First-principles data

formula & symmetry & case & theory & remark & surface energy γ [J/m^2] \\
\hline
half-Heusler MgPdSb(110) slab & - & 15.5 Å film & vdW-DF2 & doubtful: it includes the strain energy of another functional's geometry & 0.65 \\
FeCo$_{5}$(110) slab & P4/mmm, No. 123 & 6.9 Å film & hybrid DFT (HSE06) & doubtful: it includes the strain energy of another functional's geometry & 1.80 \\
MnCo$_{2}$Ga$_{8}$(110) slab & Cmmm, No. 65 & 12.8 Å film & hybrid DFT (HSE06) & doubtful: it includes the strain energy of another functional's geometry & 1.12 \\
CaY$_{4}$Rh$_{5}$(110) slab & P4/mmm, No. 123 & 9.6 Å film & HSE12s & doubtful: it includes the strain energy of another functional's geometry & 1.32 \\
InSiO$_{3}$(11-20) slab & P-31m, No. 162 & 9.5 Å film & DFT (r2SCAN) & - & 1.01 \\
Mn$_{3}$Fe$_{2}$Co(010) slab & Cmm2, No. 35 & 7.9 Å film & MEAM (force field) & - & 1.90 \\
HfTi$_{2}$C$_{2}$N(11-20) slab & P3m1, No. 156 & 4.7 Å film & DFT-PBEsol & - & 3.74 \\
KCoCl$_{3}$(10-10) slab & P6$_{3}$/mmc, No. 194 & 17.7 Å film & DFT (r2SCAN) & doubtful: the reference from which the result counts may be unsound & 0.02 \\
Ta$_{4}$Ru$_{3}$Al(110) slab & P4/mmm, No. 123 & 10.6 Å film & DFT-PBEsol & - & 2.26 \\
Ra$_{2}$Sn(111) slab & Fm-3m, No. 225 & 19.6 Å film & WC & doubtful: it includes the strain energy of another functional's geometry & 0.31 \\
Cd$_{2}$HgTe$_{3}$(010) slab & Imm2, No. 44 & 20.7 Å film & DFT (r2SCAN) & - & 0.26 \\
SrCa3Zn & Cm & (010) surface, 6.2 Å film & DFT-PBEsol & - & 0.56 \\
Sc$_{4}$Rh$_{2}$NiGa(10-10) slab & R-3m, No. 166 & 6.5 Å film & hybrid DFT (HSE06) & doubtful: it includes the strain energy of another functional's geometry & 1.60 \\
Au$_{4}$Cu$_{5}$Zn(110) slab & C2/m, No. 12 & 11.2 Å film & BEEF-vdW & doubtful: it includes the strain energy of another functional's geometry & 1.12 \\
GdFeC$_{2}$(010) slab & Amm2, No. 38 & 13.5 Å film & DFT-PBEsol & doubtful & 2.53 \\
Pb4STe3 & C2/m & (100) surface, 21.8 Å film & DFT-PBEsol & - & 0.48 \\
inverse Heusler Mn$_{2}$CoSb(110) slab & - & 6.3 Å film & DFT-PBEsol & doubtful & 1.69 \\
Mg2CdZn2Te5 & I-4m2 & (100) surface, 6.7 Å film & hybrid DFT (HSE06) & - & 0.31 \\
LaIr$_{2}$Ga$_{2}$(100) slab & P4/nmm, No. 129 & 8.5 Å film & MS-PBEl & doubtful: it includes the strain energy of another functional's geometry & 1.44 \\
Zr$_{2}$CoNi(010) slab & P2$_{1}$/m, No. 11 & 8.0 Å film & hybrid DFT (HSE06) & doubtful: it includes the strain energy of another functional's geometry & 2.01 \\
Mg$_{2}$CdZn$_{2}$Se$_{5}$(100) slab & Imm2, No. 44 & 8.2 Å film & DFT (LDA) & doubtful: it includes the strain energy of another functional's geometry & 0.55 \\
HfNbMn2 & Fm-3m & (110) surface, 4.3 Å film & SevenNet-0 (machine-learned potential) & - & 2.40 \\
Sr$_{2}$TeH$_{2}$(100) slab & I4/mmm, No. 139 & 6.2 Å film & r²SCAN+D3(BJ)-ATM+SOC & doubtful: it includes the strain energy of another functional's geometry & 1.11 \\
CeIr2Ge2 & P4/nmm & (100) surface, 4.2 Å film & SevenNet-l3i5 (machine-learned potential) & - & 1.15 \\